Computed values

- PdCoFe$_2$ [P4/mmm]: SevenNet-l3i5 (machine-learned potential) shear modulus (Hill average) 52.98 GPa, Young's modulus (Hill average) 139.9 GPa, elastic constant C11 179.5 GPa, elastic constant C12 67.67 GPa, elastic constant C13 137.4 GPa, elastic constant C33 212.7 GPa
- orthorhombic KCNS (010) surface, 6.6 Å film: revTPSS electron affinity 1.6 eV
- Sn$_2$SiGeO$_8$ [I-4m2]: HSE bulk modulus 219 GPa
- cubic niobium-tin: r²SCAN density of states within about 0.4 eV of the Fermi level 1.109 states/eV per atom
- Ti2PtSi2 [P4/mbm]: HSE volume 15 Å³/atom
- GaIn$_2$N$_3$ [C222$_1$], S$_\text{N}$ defect (next to 1 Ga and 3 In), 1 in 12: r²SCAN calculated widest gap near the Fermi level 0.328 eV, calculated gap between filled and empty levels 0.000 eV
- PtNiRh$_3$Ir$_2$ [P-1]: HISS calculated band gap 0.0 eV
- In$_6$NiRh$_5$ [P2/m], neutral V$_\text{In}$ defect (next to 6 In, 1 Ni and 7 Rh), 24-atom cell, from the pure elements: HSE (remark: doubtful: it includes the strain energy of another functional's geometry) defect formation energy 2.3 eV
- Y2GaSi2 [P4/mbm]: MS-PBEl density of states within about 0.4 eV of the Fermi level 0.355 states/eV per atom
- CoNi2, (001) film, about 10 Å thick, with Ru for the outermost Ni: r²SCAN calculated band gap 0.0 eV
- InAgMgCaSe$_4$ [I-4]: PBEsol+D3 calculated band gap 1.2 eV
- CmCdO$_2$ [P4/mmm]: WC largest spin moment on one atom 6.502 μB